Crystal; Symmetry; Case; Method; Remark; Result; measured
BiGa7Al24N32; Cm; -; HSE06 with spin-orbit coupling; -; "share of Rashba's pattern in the conduction edge's spins in HSE06 64 %; share of the conduction edge's spins on one axis in HSE06 98 %; overall share of the conduction edge's spins on one axis in HSE06 63 %; valley splitting of the valence edge in HSE06 0.000 meV; excess of the least direct gap over the band gap with spin-orbit coupling in HSE06 0.05 eV"; -
In24WSi23O72; C2, monoclinic; -; DFT-r2SCAN; the magnetic order is undecided; magnetic moment 0.02 μB per atom; -
KSn3Te4; Cmmm, orthorhombic; -; r2SCAN+rVV10; -; volume 32.6 Å³ per atom; -
Hf4SiN2; Cmcm; -; DFT-r2SCAN; -; "elongation of the equilibrium shape 1.16; flatness of the equilibrium shape 1.02; share of the equilibrium shape on its main form of face 50 %; mean surface energy of the equilibrium shape 1.85 J/m²; formation energy of a 5 nm particle -1.128 eV per atom; sphericity of the equilibrium shape 0.90"; -
Pd5Be4Zn; P4/mmm, tetragonal; -; DFT-r2SCAN; -; "density 9.00 g/cm³; energy above competing phases -3 meV/atom; cohesive energy 4.30 eV/atom; states at Fermi level 0.21 per eV per atom"; -
FeSbTe; P2_1/c, monoclinic; (11-1)-oriented surface; DFT-r2SCAN; -; surface energy 0.73 J/m²; -
LuCu2Ga; P63/mmc; -; DFT-r2SCAN; -; volume 16.2 Å³ per atom; -
VSe5; P-1, triclinic; -; r2SCAN+rVV10; -; calculated band gap 0.81 eV; -
Ca4Zr4Ge7O24(CO4); P1; -; DFT-HSE06; -; formation energy -2.50 eV per atom; -
Pt4SeS3; P-4m2, tetragonal; -; r2SCAN+rVV10; -; "density 10.36 g/cm³; energy above competing phases 22 meV/atom; cohesive energy 5.01 eV/atom"; -
In7AlAs8; F-43m, cubic; Cr(Al); r2SCAN+rVV10, against HSE06's band edges; -; "defect's donor level, below the conduction-band bottom 0.55 eV; defect's deepest level, from the nearer band edge 0.14 eV"; -
Ti4As2O11; C2/c; -; r2SCAN (on a learned potential's structures, which DFT didn't relax again where its forces were small, with any size correction from that potential's own relaxations); here with no correction for the supercell's size; migration barrier for O by vacancies in all three directions 1.45 eV; -
HgBeS2; I-42d, tetragonal; -; an optimally tuned hybrid with spin-orbit coupling; -; calculated band gap 2.80 eV; -
HfZrCuSi4; Cmcm, orthorhombic; -; DFT-r2SCAN; -; bulk modulus 137 GPa; -
Cu2BeGeTe4; I-4, tetragonal; (102)-oriented surface; HSE06, as a correction to r2SCAN+rVV10; -; "ionisation energy by HSE06 5.45 eV; electron affinity by HSE06 4.59 eV"; -
Sr3Al2O6; R32, rhombohedral; -; r2SCAN0; -; calculated band gap 6.51 eV; Sr3Al2O6 (Pa-3): band gap = 6.3 eV
hexagonal RbMgF3; -; -; r2SCAN+U, scaled to measurement; -; energy of Mn²⁺'s emission from r2SCAN+U 2.13 eV; -
CdIn2S4; Fd-3m; -; DFT-HSE06; -; calculated band gap 2.22 eV; band gap = 2.3 eV (spinel)
MgZn3S4; P-43m; In on Mg's site; r2SCAN, against HSE06's band edges; -; "defect's donor level, below the conduction-band bottom 0.59 eV; defect's deepest level, from the nearer band edge 0.59 eV"; -
AgAlP2Se6; P312; -; r2SCAN+rVV10; -; formation energy -0.37 eV per atom; -
Ru16O45(NO3); P321, trigonal; nonmagnetic calculation; DFT-r2SCAN; -; volume 10.5 Å³ per atom; -
YCrOSe2; C2/m, monoclinic; -; DFT-r2SCAN; -; "shear modulus 54 GPa; Young's modulus 137 GPa"; -
La15Ni8O32; Cm, monoclinic; -; DFT-r2SCAN; -; bulk modulus 149 GPa; -
ThMn2Ge2; I4/mmm; (116) surface; DFT-r2SCAN; -; work function 3.85 eV; -